Calculated properties

When NiSi (Pnma) is measured, the work function is 4.82 eV. We ran DFT (PBEsol) on a (010)-oriented surface of nickel monosilicide (NiSi) (Pmmn, no. 59) (film 9.8 angstroms in thickness) and found that its vacuum work function is 4.97 eV.
We ran DFT (PBEsol) on a neutral gallium-on-phosphorus antisite defect (next to 2 Ga and 2 In) in In2GaP3 (I-4m2, no. 119) ((001) biaxial strain ε = -1% (indexed on the ordered crystal's axes), 30 atoms per cell) and found that its average outward displacement of the defect's nearest neighbors is 0.044 angstrom and its maximum host-atom displacement is 0.225 angstrom.